Crystal	Symmetry	System	Theory	Remark	Result	experiment
TiPtSi2	Pmn21	-	PBE	-	calculated band gap 0.00 eV	-
ScAlGa2O6	R3	-	PBEsol	-	volume 9.9 Å³ per atom	-
rutile germanium oxide (110)	P4_2/mnm, no. 136	slab thickness = 6.3 Å	PBEsol+D3(BJ)	-	electron affinity 6.24 eV	-
MoRu	P-6m2	(11-20) surface, 5.5 Å film	LDA	-	work function 4.66 eV	-
hexagonal Co3Ru (0001)	P6_3/mmc, no. 194	slab thickness = 4.0 Å	PBEsol	-	spin polarisation near the Fermi level 17.10 %; largest spin moment on one atom 1.641 μB	-
wurtzite zinc(II) selenide	-	-	LDA	doubtful: it includes the strain energy of another functional's geometry	energy of formation -0.65 eV per atom	ZnSe (zincblende, F-43m): formation enthalpy = -163.2 kJ/mol (300 K)
orthorhombic W2MoSi6	Immm, no. 71	-	SevenNet-0 (machine-learned potential)	-	bulk modulus 216 GPa	-
orthorhombic Ba2OI2	Ibam, no. 72	phosphorus substituting for oxygen, site fraction 1/10	HSEsol	doubtful	calculated widest gap near the Fermi level 1.411 eV	-
NiAs-type SnCu	-	neutral oxygen interstitial defect, cell size N_atoms = 32	PBE+D3(BJ)	-	density of states within about 0.4 eV of the Fermi level 0.318 states/eV per atom	-
LaPd5	P6/mmm	neutral La vacancy, 36-atom cell, Pd-rich	rev-vdW-DF2	doubtful: it includes the strain energy of another functional's geometry	defect formation energy 2.65 eV	-
orthorhombic NaLi3AgCl3Br2	Imm2, no. 44	-	PBEsol	-	mean distance from Li to its 6 nearest neighbours 2.691 Å	-
trigonal HfZrSe4	P-3m1, no. 164	neutral interstitial zirconium, vs. pure elements, 24 atoms/cell	rev-vdW-DF2	doubtful: it includes the strain energy of another functional's geometry	defect formation energy -1.21 eV	-